Calculated properties

Task: estimate the r²SCAN ΔSCF result for a F substitutional on N paired with a Be substitutional on Ga (F_N–Be_Ga) in GaN (charge +1, atom: Be with 3 N at 1.70 to 1.71 Å, part of the defect) (remark: such values missed their lab check, which had only other elements; functionals differ on Be's initial-state shifts).
Answer: initial-state part of the Be 1s shift (relative to Be on Ga's site at charge -1) 0.77 eV and final-state (screening) part of the Be 1s shift (relative to Be on Ga's site at charge -1) 0.30 eV

Task: estimate the r²SCAN ΔSCF result for an O substitutional on N paired with a Be substitutional on B (O_N–Be_B) in h-BN (P6₃/mmc) (at the measured lattice, charge 0, atom: Be with 2 N at 1.53 Å and 1 O at 1.58 Å, part of the defect) (remark: such values missed their lab check, which had only other elements; functionals differ on Be's initial-state shifts).
Answer: initial-state part of the Be 1s shift (relative to Be on B's site at charge -1) 2.34 eV and final-state (screening) part of the Be 1s shift (relative to Be on B's site at charge -1) 0.14 eV